Relaxed structures from a DFT study of the N vacancy at the perfect basal screw dislocation in AlN (P63mc)

They can include metastable forms and reference structures, such as a clean host or a free molecule. Learned potentials proposed many of the starting structures, and made any amorphous part.

The defect in the dipole's cell (Al288N287, charge +2, net moment 1 μB), relaxed in r2SCAN:
575
Lattice="16.2484 -14.9327 1.5532 16.1962 14.9327 -1.5536 0 0 12.4276" pbc="T T T"
N 22.731 7.17 -0.649
Al 10.136 7.752 -0.606
Al 20.935 7.77 -0.479
N 20.944 9.664 -0.455
N 20.927 4.704 -0.383
Al 11.945 5.276 -0.391
N 11.932 7.176 -0.442
N 17.338 7.172 -0.37
Al 15.543 7.755 -0.362
N 15.548 9.651 -0.36
Al 11.949 10.218 -0.447
Al 17.342 10.245 -0.354
Al 20.873 2.821 -0.253
N 15.543 4.682 -0.287
Al 17.332 5.279 -0.3
N 17.338 12.141 -0.282
Al 15.552 12.723 -0.253
N 11.927 2.192 -0.17
N 17.319 2.19 -0.138
Al 15.527 2.785 -0.143
N 15.553 -0.303 0.108
N 20.896 -0.322 0.126
Al 17.332 0.292 0.072
Al 22.581 0.353 0.104
Al 11.957 0.289 0.154
Al 25.11 0.313 0.215
N 3.772 2.2 0.187
Al 29.056 2.783 0.231
Al 15.551 -2.201 0.258
Al 20.94 -2.225 0.349
N 11.961 -2.802 0.36
N 10.2 -0.307 0.352
Al 10.177 -2.191 0.508
N 25.349 2.191 0.465
Al 7.441 2.79 0.515
N 10.161 -5.275 0.639
Al 22.75 -4.683 0.602
N 22.75 -2.77 0.555
N 7.437 4.689 0.576
Al 25.437 5.26 0.647
N 26.393 -5.272 0.919
Al 6.539 -4.668 0.938
Al 9.223 5.269 0.948
N 9.214 7.175 0.93
Al 23.644 7.766 0.882
N 6.527 -2.772 0.967
Al 23.602 2.817 1.046
N 23.641 4.69 0.979
Al 26.436 -2.215 1.051
N 20.031 7.182 1.092
Al 12.848 7.748 1.119
N 12.855 9.642 1.108
Al 20.035 10.253 1.117
N 28.203 -2.817 1.207
Al 4.738 -2.198 1.178
N 9.178 2.191 1.23
N 12.851 4.686 1.189
Al 20.021 5.295 1.175
N 14.641 7.167 1.191
Al 18.235 7.766 1.176
N 18.241 9.659 1.19
Al 14.651 10.231 1.195
N 26.468 -0.33 1.285
Al 6.483 0.327 1.308
N 19.999 2.19 1.344
N 18.236 4.687 1.26
Al 14.644 5.271 1.252
N 14.652 12.128 1.281
Al 18.238 12.733 1.281
N 4.722 -0.301 1.379
Al 28.214 0.283 1.443
N 14.628 2.19 1.428
Al 12.839 2.789 1.369
Al 18.209 2.791 1.393
N 31.794 -0.31 1.455
Al 1.134 0.294 1.472
Al 14.648 0.29 1.644
Al 20.007 0.301 1.648
N 14.64 -12.754 1.694
Al 18.24 -12.14 1.709
N 12.871 -0.305 1.724
N 18.241 -0.306 1.652
N 18.249 -10.242 1.849
N 14.655 -2.797 1.829
Al 18.242 -2.206 1.816
N 23.815 -0.259 1.809
N 28.13 2.176 1.769
Al 4.681 2.806 1.782
Al 14.656 -9.661 1.873
Al 20.042 -9.645 1.928
N 14.647 -7.769 1.926
Al 18.245 -7.171 1.93
N 18.25 -5.275 1.912
Al 14.652 -4.692 1.918
N 20.04 -2.793 1.905
Al 12.864 -2.201 1.884
Al 9.222 0.276 1.898
N 6.437 2.181 1.938
N 12.858 -10.266 1.951
N 20.043 -7.75 2.009
Al 12.854 -7.178 2.006
N 12.859 -5.288 2.009
Al 20.042 -4.693 1.977
Al 26.36 2.797 1.994
N 9.239 -2.779 2.108
Al 23.694 -2.219 2.106
Al 6.501 5.267 2.119
N 9.24 -7.779 2.195
Al 23.666 -7.179 2.22
N 23.678 -5.268 2.176
Al 9.249 -4.676 2.207
N 26.358 4.667 2.17
N 7.457 -5.269 2.466
Al 25.472 -4.704 2.457
N 25.466 -2.792 2.538
Al 7.458 -2.184 2.509
N 10.156 4.686 2.547
Al 22.72 5.287 2.545
N 22.731 7.175 2.463
Al 10.136 7.751 2.499
Al 20.936 7.773 2.63
N 3.83 -2.786 2.731
N 7.503 -0.29 2.716
N 22.666 2.174 2.691
N 20.933 4.696 2.726
Al 11.945 5.275 2.716
N 11.933 7.174 2.665
N 17.338 7.171 2.737
Al 15.543 7.754 2.745
N 15.547 9.649 2.747
N 20.944 9.665 2.653
Al 11.954 10.21 2.656
Al 29.118 -2.222 2.792
Al 10.152 2.797 2.772
N 15.544 4.681 2.82
Al 17.333 5.277 2.807
Al 17.341 10.245 2.753
N 17.337 12.141 2.826
Al 25.497 0.256 2.885
N 11.928 2.191 2.937
Al 20.894 2.805 2.858
Al 15.55 12.724 2.853
N 2.032 -0.301 3
N 29.125 -0.323 2.962
Al 3.814 0.308 2.982
Al 30.9 0.283 3.029
N 17.32 2.189 2.97
Al 15.528 2.784 2.964
N 17.338 -12.741 3.239
N 15.555 -0.304 3.215
N 20.971 -0.31 3.224
Al 17.334 0.291 3.18
Al 22.72 0.325 3.235
Al 15.554 -12.148 3.264
Al 11.957 0.289 3.262
N 3.773 2.199 3.294
Al 29.059 2.779 3.333
N 15.552 -10.255 3.411
Al 17.348 -9.654 3.411
N 17.347 -2.793 3.379
Al 15.552 -2.202 3.365
N 20.952 -10.228 3.481
Al 11.958 -9.662 3.535
N 17.344 -7.76 3.477
Al 15.549 -7.175 3.479
N 15.553 -5.281 3.473
N 20.962 -5.271 3.546
Al 17.345 -4.69 3.457
N 11.961 -2.805 3.467
Al 20.951 -2.214 3.45
N 10.2 -0.307 3.459
N 11.946 -7.773 3.57
Al 20.952 -7.174 3.578
Al 11.956 -4.695 3.57
N 22.75 -2.774 3.644
Al 10.177 -2.191 3.615
N 25.399 2.134 3.562
Al 7.441 2.79 3.622
N 22.749 -7.761 3.75
Al 10.153 -7.176 3.734
N 10.159 -5.281 3.745
Al 22.751 -4.689 3.701
N 7.437 4.689 3.683
Al 25.438 5.263 3.766
N 26.394 -5.275 4.025
Al 6.54 -4.67 4.045
N 9.213 7.174 4.037
Al 23.645 7.77 3.992
N 6.528 -2.773 4.074
Al 26.431 -2.266 4.138
Al 23.636 2.791 4.135
N 23.651 4.675 4.084
Al 9.223 5.269 4.054
N 20.032 7.179 4.198
Al 12.848 7.747 4.226
N 12.854 9.641 4.217
Al 20.034 10.253 4.224
N 28.21 -2.829 4.31
Al 4.738 -2.199 4.285
N 26.494 -0.382 4.312
N 9.178 2.191 4.337
N 12.851 4.685 4.297
Al 20.022 5.29 4.28
N 14.642 7.167 4.299
Al 18.236 7.765 4.283
N 18.24 9.658 4.297
Al 14.65 10.23 4.301
Al 6.483 0.327 4.416
N 20.004 2.186 4.447
N 18.238 4.685 4.367
Al 14.645 5.27 4.359
N 14.648 12.127 4.389
Al 18.237 12.733 4.388
N 4.722 -0.302 4.488
Al 28.232 0.259 4.536
N 14.629 2.19 4.535
Al 12.84 2.788 4.476
Al 18.215 2.788 4.498
N 31.791 -0.31 4.564
Al 1.132 0.294 4.58
N 18.255 -0.305 4.75
Al 20.031 0.296 4.738
N 14.646 -12.751 4.802
Al 18.242 -12.14 4.815
N 12.873 -0.305 4.832
Al 14.65 0.29 4.751
N 14.656 -2.796 4.937
Al 18.249 -2.205 4.92
N 23.747 -0.313 4.948
N 28.14 2.157 4.883
Al 4.681 2.806 4.89
N 18.25 -10.242 4.956
Al 14.656 -9.662 4.982
Al 20.043 -9.646 5.035
N 14.647 -7.769 5.034
Al 18.246 -7.17 5.036
N 18.252 -5.274 5.019
Al 14.652 -4.691 5.025
N 20.047 -2.792 5.007
Al 12.865 -2.2 4.99
Al 9.223 0.276 5.005
N 6.437 2.181 5.046
N 12.857 -10.266 5.064
N 20.043 -7.75 5.116
Al 12.855 -7.178 5.114
N 12.859 -5.288 5.118
Al 20.045 -4.692 5.082
Al 26.373 2.749 5.107
N 9.239 -2.778 5.214
Al 23.672 -2.229 5.213
Al 6.501 5.268 5.226
N 9.241 -7.778 5.311
Al 23.665 -7.179 5.326
N 23.674 -5.268 5.283
Al 9.249 -4.674 5.312
N 26.349 4.626 5.291
N 7.458 -5.266 5.574
Al 25.469 -4.706 5.56
N 25.458 -2.792 5.645
Al 7.458 -2.184 5.615
Al 22.721 5.282 5.645
N 22.731 7.171 5.568
Al 10.136 7.748 5.603
N 10.155 4.689 5.655
Al 20.936 7.77 5.736
N 3.829 -2.786 5.839
N 7.503 -0.29 5.823
Al 25.457 0.136 5.763
N 22.674 2.177 5.796
N 20.934 4.694 5.832
Al 11.945 5.275 5.823
N 11.932 7.174 5.772
N 17.338 7.171 5.844
N 20.944 9.664 5.76
Al 11.948 10.212 5.76
Al 29.112 -2.228 5.895
Al 10.152 2.798 5.879
N 15.546 4.681 5.928
Al 17.335 5.276 5.914
Al 15.544 7.755 5.851
N 15.547 9.651 5.855
Al 17.341 10.245 5.859
N 17.334 12.142 5.933
N 11.928 2.192 6.044
Al 20.898 2.803 5.958
Al 15.546 12.723 5.958
N 2.028 -0.301 6.109
N 29.115 -0.33 6.077
Al 3.811 0.308 6.09
Al 30.892 0.281 6.134
N 17.325 2.188 6.076
Al 15.532 2.783 6.071
N 17.342 -12.741 6.346
N 15.562 -0.302 6.321
N 20.941 -0.311 6.334
Al 17.345 0.29 6.283
Al 22.685 0.318 6.346
Al 15.559 -12.149 6.369
Al 11.957 0.289 6.369
N 3.773 2.199 6.402
Al 29.074 2.783 6.434
N 15.556 -10.255 6.518
Al 17.351 -9.654 6.517
N 17.352 -2.79 6.485
Al 15.555 -2.201 6.471
N 20.952 -10.227 6.589
Al 11.955 -9.669 6.645
N 17.346 -7.759 6.584
Al 15.552 -7.173 6.585
N 15.556 -5.279 6.579
Al 17.348 -4.687 6.564
N 11.962 -2.801 6.573
Al 20.947 -2.212 6.559
N 10.2 -0.306 6.566
N 11.941 -7.777 6.678
Al 20.951 -7.173 6.685
N 20.958 -5.271 6.654
Al 11.958 -4.689 6.676
Al 10.177 -2.191 6.721
Al 7.441 2.792 6.73
Al 10.155 -7.163 6.839
Al 22.748 -4.689 6.81
N 22.745 -2.783 6.762
N 25.365 2.054 6.784
N 7.438 4.692 6.791
N 22.749 -7.759 6.858
N 10.161 -5.273 6.851
Al 25.435 5.289 6.867
N 26.39 -5.278 7.13
N 9.214 7.182 7.146
Al 23.641 7.773 7.098
Al 6.539 -4.668 7.152
N 6.527 -2.771 7.18
Al 26.414 -2.25 7.241
N 23.654 4.686 7.192
Al 9.223 5.273 7.162
N 26.429 -0.372 7.349
Al 23.603 2.816 7.252
N 20.033 7.178 7.306
Al 12.848 7.747 7.331
N 12.852 9.644 7.322
Al 20.035 10.253 7.331
N 28.193 -2.823 7.417
Al 4.738 -2.198 7.392
N 9.178 2.192 7.445
N 12.85 4.688 7.404
Al 20.026 5.288 7.388
N 14.641 7.168 7.405
Al 18.237 7.764 7.39
N 18.241 9.658 7.404
Al 14.649 10.233 7.407
Al 6.483 0.328 7.522
N 18.24 4.685 7.475
Al 14.644 5.271 7.465
N 14.638 12.135 7.495
Al 18.237 12.733 7.494
N 4.722 -0.301 7.595
Al 28.176 0.27 7.621
N 14.628 2.191 7.64
N 20.013 2.19 7.559
Al 12.839 2.79 7.583
Al 18.219 2.788 7.606
N 31.778 -0.31 7.674
Al 1.126 0.293 7.688
N 14.653 -12.752 7.907
Al 18.242 -12.14 7.923
N 12.873 -0.304 7.937
N 18.256 -0.302 7.864
Al 14.65 0.29 7.855
Al 20.033 0.299 7.852
N 14.657 -2.795 8.042
Al 18.249 -2.203 8.029
N 23.648 -0.293 8.024
N 28.146 2.174 7.971
Al 4.681 2.806 7.997
N 18.25 -10.242 8.064
Al 14.662 -9.659 8.086
Al 20.043 -9.644 8.143
N 14.649 -7.767 8.14
Al 18.247 -7.169 8.144
N 18.253 -5.273 8.127
Al 14.654 -4.689 8.131
N 20.048 -2.786 8.12
Al 12.865 -2.2 8.097
Al 9.223 0.277 8.112
N 12.864 -10.261 8.168
N 20.044 -7.748 8.224
Al 12.858 -7.172 8.217
N 12.861 -5.284 8.222
Al 20.046 -4.688 8.19
N 6.437 2.182 8.153
Al 26.426 2.866 8.219
N 9.239 -2.777 8.321
Al 23.672 -2.198 8.32
Al 6.501 5.269 8.334
N 9.239 -7.762 8.411
Al 23.662 -7.178 8.435
N 23.67 -5.266 8.394
Al 9.249 -4.674 8.42
Al 25.236 0.624 8.373
N 26.371 4.705 8.38
N 7.456 -5.264 8.681
Al 25.461 -4.719 8.658
N 25.451 -2.797 8.743
Al 7.458 -2.183 8.722
N 22.734 7.17 8.677
Al 10.135 7.758 8.714
N 10.156 4.69 8.762
Al 22.727 5.281 8.763
Al 20.937 7.771 8.842
N 3.828 -2.786 8.945
N 7.503 -0.289 8.93
N 22.681 2.17 8.924
N 20.939 4.693 8.942
Al 11.944 5.279 8.93
N 11.931 7.182 8.879
N 20.945 9.664 8.866
Al 11.959 10.201 8.87
Al 29.103 -2.226 8.989
Al 10.152 2.799 8.986
N 15.543 4.682 9.033
Al 17.333 5.278 9.019
N 17.337 7.172 8.95
Al 15.543 7.756 8.957
N 15.545 9.653 8.96
Al 17.341 10.245 8.965
N 17.333 12.142 9.039
Al 20.901 2.802 9.077
Al 15.546 12.723 9.066
N 2.028 -0.301 9.213
N 29.061 -0.322 9.18
Al 3.811 0.309 9.196
Al 30.88 0.281 9.239
N 11.927 2.192 9.15
N 17.319 2.19 9.18
Al 15.528 2.785 9.176
N 15.555 -0.303 9.426
Al 17.333 0.292 9.387
N 17.339 -12.742 9.454
Al 15.556 -12.15 9.477
N 20.953 -0.305 9.468
Al 11.957 0.289 9.475
Al 22.707 0.312 9.504
N 3.772 2.2 9.509
Al 29.065 2.776 9.539
N 15.554 -10.256 9.626
Al 17.35 -9.654 9.625
N 17.348 -2.792 9.591
Al 15.553 -2.201 9.577
N 20.952 -10.227 9.696
Al 11.977 -9.641 9.748
N 17.345 -7.76 9.69
Al 15.55 -7.173 9.693
N 15.554 -5.28 9.686
Al 17.346 -4.688 9.67
N 11.962 -2.802 9.68
Al 20.948 -2.208 9.674
N 10.2 -0.307 9.673
N 25.434 2.093 9.699
N 11.952 -7.76 9.784
Al 20.954 -7.169 9.792
N 20.966 -5.264 9.762
Al 11.958 -4.692 9.784
Al 10.178 -2.191 9.828
Al 7.441 2.791 9.837
Al 10.156 -7.167 9.95
Al 22.754 -4.67 9.923
N 22.758 -2.749 9.881
N 7.438 4.691 9.898
N 22.75 -7.758 9.967
N 10.16 -5.275 9.96
Al 25.443 5.277 9.986
N 26.39 -5.252 10.241
Al 23.644 7.774 10.206
Al 6.539 -4.666 10.259
N 6.527 -2.771 10.287
Al 26.409 -2.381 10.315
N 23.663 4.664 10.301
Al 9.223 5.273 10.268
N 9.214 7.182 10.251
Al 23.654 2.778 10.363
N 20.03 7.181 10.41
Al 12.848 7.75 10.442
N 12.853 9.648 10.432
Al 20.035 10.252 10.437
N 28.201 -2.815 10.521
Al 4.738 -2.197 10.498
N 12.85 4.688 10.509
Al 20.02 5.293 10.491
N 14.641 7.17 10.512
Al 18.235 7.765 10.496
N 18.24 9.659 10.51
Al 14.653 10.231 10.517
Al 6.483 0.327 10.629
N 9.178 2.192 10.551
N 18.234 4.688 10.58
Al 14.644 5.272 10.572
N 14.647 12.129 10.602
Al 18.237 12.733 10.601
N 4.722 -0.301 10.7
N 14.628 2.191 10.747
N 19.993 2.192 10.663
Al 12.839 2.79 10.689
Al 18.205 2.794 10.71
N 31.777 -0.309 10.772
Al 1.126 0.293 10.791
Al 28.258 0.273 10.784
N 14.643 -12.757 11.015
Al 18.241 -12.14 11.03
N 12.872 -0.305 11.044
N 18.234 -0.307 10.966
Al 14.648 0.29 10.963
Al 19.995 0.304 10.951
N 14.656 -2.795 11.149
Al 18.242 -2.207 11.135
N 28.128 2.141 11.085
Al 4.681 2.806 11.103
N 18.25 -10.242 11.171
Al 14.659 -9.662 11.196
Al 20.043 -9.644 11.249
N 14.648 -7.77 11.248
N 18.251 -5.275 11.233
Al 14.653 -4.689 11.239
N 20.041 -2.795 11.224
Al 12.864 -2.2 11.204
Al 9.223 0.276 11.218
N 12.86 -10.271 11.275
N 20.043 -7.747 11.329
Al 12.858 -7.172 11.331
Al 18.245 -7.171 11.25
N 12.86 -5.284 11.332
Al 20.043 -4.693 11.296
N 23.79 -0.28 11.274
N 6.436 2.182 11.259
Al 26.346 2.716 11.297
N 9.239 -2.777 11.428
Al 23.69 -2.183 11.448
Al 6.501 5.269 11.439
N 9.24 -7.769 11.523
Al 23.665 -7.173 11.542
N 23.68 -5.257 11.502
Al 9.249 -4.673 11.527
N 26.36 4.619 11.48
N 7.457 -5.264 11.787
Al 25.469 -4.702 11.79
Al 7.458 -2.184 11.829
N 25.481 -2.757 11.861
N 10.156 4.688 11.868
Al 22.721 5.28 11.86
N 7.503 -0.289 12.037
N 22.642 2.185 12.017
N 3.829 -2.786 12.051
Al 29.114 -2.23 12.119
Al 10.152 2.798 12.092
N 2.028 -0.301 12.318
N 29.116 -0.333 12.301
Al 3.812 0.309 12.302
Al 30.902 0.282 12.354
N 17.336 -12.743 12.56
Al 15.553 -12.151 12.585
N 15.554 -10.258 12.732
Al 17.349 -9.655 12.732
N 17.347 -2.792 12.699
N 20.952 -10.227 12.802
N 17.345 -7.76 12.797
Al 15.55 -7.174 12.8
N 15.553 -5.281 12.793
Al 17.346 -4.689 12.778
Al 11.951 -9.67 12.854
N 11.942 -7.778 12.89
Al 20.952 -7.172 12.899
N 20.961 -5.268 12.868
Al 11.957 -4.69 12.892
N 22.75 -7.758 13.07
Al 10.155 -7.166 13.057
